Simulation summary

| compound | symmetry | system | theory | remark | result |
|---|---|---|---|---|---|
| tetragonal BNbS4 | I41/amd | - | PBE0@PBE | - | calculated band gap 2.0 eV |
| cubic Cr3Si | Pm-3n | neutral silicon on the chromium site, silicon-rich, 32 atoms/cell | PW91 | doubtful: it includes the strain energy of another functional's geometry | E_form 0.6 eV |